Calculated properties

ordered Si₀.₅Ge₂.₅N₄ [Pm] was studied in mBJ, where its mean electron mass equals 0.33 m_e.
BiSe₂ (bismuth diselenide) [P1̄] (under an applied pressure of 2 GPa) was studied in GAM, where its mean electron mass equals 0.12 m_e.
Bi₂Ba₅OSe [P4/mmm] (lattice parameters set to Ba₅Bi₂OTe values) was studied in GGA-PBEsol, where its mean electron mass equals 0.19 m_e.
AlBNP [C2/m] was studied in mBJ, where its mean electron mass equals 0.65 m_e.
Within HSE06+D3, PN₉ [R3̄] is found to have a mean electron mass of 1.70 m_e.
YScGa2O6 [P-3] was studied in GGA-PBEsol, where its mean electron mass equals 0.40 m_e.
Within PBEsol+D3(BJ), Al₄GaN₂As₃ [I4̄m2] is found to have a mean electron mass of 0.18 m_e.
Sr₂Te₃ [P1̄] was studied in GGA-PBEsol, where its mean electron mass equals 0.18 m_e.
Within HISS, ZrTeFI [R3m] (on the lattice of ZrTeHI) is found to have a mean electron mass of 0.53 m_e.
C5H10N10O2 [P-1] (at 1 GPa) was studied in r²SCAN+D3(BJ)-ATM (remark: doubtful), where its mean electron mass equals 5.41 m_e.
Zn2HgSe3 [P1] (on the lattice of Zn2HgS3) was studied in EV93 (remark: doubtful), where its mean electron mass equals 0.17 m_e.
AgAlTe2 [I-42d] was studied in GGA-PBEsol, where its mean electron mass equals 0.10 m_e.
Experimentally, unstrained ZnSiP2 (I-42d) has an electron mass of 0.11 m_e (300 K, Hall effect). Within r²SCAN, chalcopyrite-type zinc silicon phosphide (under biaxial strain of +1.6% in the (001) plane) is found to have a mean electron mass of 0.37 m_e.
A two-dimensional crystal of ordered SnSe₀.₅Te₀.₅ (strained +1% along both in-plane axes) was studied in r²SCAN, where its mean electron mass equals 0.18 m_e.
Within HSEsol, InAl4NSb4 [I-4] (at 1 GPa) is found to have a mean electron mass of 0.11 m_e.
Within r²SCAN+D3(BJ), Y4H11F [Cm] is found to have a mean electron mass of 0.60 m_e.